Computed values

1. In₂Ga₅As₇ (#1), neutral As-on-Ga antisite (As_Ga) (site 3 of 5), 28-atom supercell: DFT (LDA) calculated HOMO-LUMO energy gap ΔEHL 0.000 eV
2. Sn₂Pt₂SbS₇ (#156), well-separated dopants: MS2 calculated HOMO-LUMO energy gap ΔEHL 0.000 eV
3. Ga₅AlP₆ (#6), neutral interstitial Ga (Gaᵢ), 24-atom supercell: DFT (r2SCAN) calculated HOMO-LUMO energy gap ΔEHL 0.000 eV
4. Si (I41/amd), neutral Si vacancy, under +1% of biaxial strain in the (001) plane, 32-atom cell: GFN1-xTB (tight binding) calculated HOMO-LUMO energy gap ΔEHL 0.000 eV